First-principles data

rev-vdW-DF2//PBE0-D3(BJ) gives the gas-phase reaction POF3 → PF2O + F (remark: not checked against measurements) a reaction enthalpy at 298 K of 579.9 kJ/mol. PBE0-D3(BJ) gives the gas-phase reaction MoO2Cl2 + H2O → MoO2Cl(OH) + HCl (remark: not checked against measurements) a reaction enthalpy at 298 K of 26.4 kJ/mol and a reaction entropy at 298 K and 1 bar of 6 J/(mol K). rev-vdW-DF2//PBE0-D3(BJ) gives the gas-phase reaction Al(CH3CH(CH2)CH3)2Cp → Al(CH3CH(CH2)CH3)(CH3)Cp + CH3CHCH2 (remark: not checked against measurements) a reaction enthalpy at 298 K of 76.1 kJ/mol. ωB97M(2)//PBE0-D3(BJ) gives the gas-phase reaction Y(tBu)3 → YH(tBu)2 + Me2C=CH2 (remark: not checked against measurements) a reaction enthalpy at 298 K of 92.7 kJ/mol. PW6B95-D3(BJ)//ωB97X-D3(BJ) predicts that the gas-phase reaction between MoO₂Cl₂ and H₂ yielding the addition product MoH(O)(OH)Cl₂ (remark: not checked against measurements) has a reaction enthalpy at 298 K of 61.8 kJ/mol. CCSD(T)//ωB97X-D3(BJ) gives the gas-phase abstraction MoCl5 + CH3 → MoCl4 + CH3Cl (remark: the same calculation in ωB97M-V missed its lab check on transition metals' reaction enthalpies) a reaction enthalpy at 298 K of -169.0 kJ/mol. PBE0-D3(BJ) gives the gas-phase reaction Te(OiPr)2 → TeH(OiPr) + Me2CO (remark: not checked against measurements) a reaction enthalpy at 298 K of 37.4 kJ/mol and a reaction entropy at 298 K and 1 bar of 198 J/(mol K). PW6B95-D3(BJ)//ωB97X-D3(BJ) gives the metathesis reaction In(CH₃)₃ + SiH₂Cl₂ → In(CH₃)₂Cl + SiH₂ClCH₃ in the gas phase (remark: not checked against measurements) a reaction enthalpy at 298 K of -78.4 kJ/mol.